Simulation summary

Q: What does SevenNet-0 (machine-learned potential) give for Sc2Si2O7 (P2_1/c)?
A: The formation energy is -3.20 eV/atom.

Q: What does PBEsol give for Co4Pt6Ni2CuAu3 (P1)?
A: The formation energy is 0.02 eV/atom.

Q: What does LDA give for ScMnFeB2 (I-4m2) (remark: doubtful: it includes the strain energy of another functional's geometry)?
A: The formation energy is -0.57 eV/atom.

Task: estimate the HSE06 result for SrMgPt2Zn (I-4m2) (remark: doubtful: it includes the strain energy of another functional's geometry).
Answer: formation energy -0.81 eV/atom

Task: estimate the PBEsol result for VW7Mo4Pd4 (I4mm).
Answer: formation energy 0.03 eV/atom

Task: estimate the BEEF-vdW result for Zr5GaSn2 (I4/mcm) (remark: doubtful: it includes the strain energy of another functional's geometry).
Answer: formation energy -0.54 eV/atom

Task: estimate the SevenNet-l3i5 (machine-learned potential) result for Ru5Ni3 (P3m1).
Answer: formation energy 0.10 eV/atom

Q: What does RPA@PBEsol give for V3WC4 (Fmm2) (remark: doubtful: it includes the strain energy of another functional's geometry)?
A: The formation energy is -0.12 eV/atom.